Formula  System  Theory  Remark  Result
oxygen vacancy near the a-SiO2/a-InGaZnO4 interface (model 2)  in the amorphous SiO2, 0.4 Å away from interface 1  HISS  one site in one model; a metastable level in HSE06; includes a wider rearrangement of the stack; an unsure charge correction; the same calculation in HSE06 missed its lab check  Fermi level above the amorphous InGaZnO4 VBM at which charge states +2 and +1 have equal formation energy 2.42 eV
interstitial chlorine near the interface between amorphous Al2O3 and the underlying amorphous InGaZnO4  host: amorphous InGaZnO4, depth from interface 1: 0.9 Å, coordination at charge +1: 1 Ga + 1 Zn, at charge -1: 1 Ga + 1 Zn  HISS  one site in one model; a metastable level in HSE06; includes a wider rearrangement of the stack; involves a charge at which the stack's own anions bond to each other; the defect moves or rebonds away from this site; the same calculation in HSE06 missed its lab check  Fermi level above the amorphous InGaZnO4 VBM at which charge states +1 and 0 have equal formation energy 2.13 eV
interstitial oxygen near the interface between amorphous HfO2 and the underlying amorphous InGaZnO4  depth 6.9 Å in a-InGaZnO4 from interface 2, q = 0: 1 In, 1 O and 1 Zn neighbours, q = -2: 1 Ga and 3 Zn neighbours  HSE06  one site in one model; the glass itself may hold the carrier; includes a wider rearrangement of the stack; the defect moves or rebonds away from this site; not converged with the cell's size; its depth differs with its charge; this method missed its lab check  Fermi level above the amorphous InGaZnO4 VBM at which charge states 0 and -2 have equal formation energy 1.66 eV; separation between the amorphous InGaZnO4 conduction-band edge and the 0/-2 trap level, E_C − E_t 0.96 eV; Fermi level above the amorphous HfO2 VBM at which charge states 0 and -2 have equal formation energy 1.10 eV; separation between the amorphous HfO2 conduction-band edge and the 0/-2 trap level, E_C − E_t 4.46 eV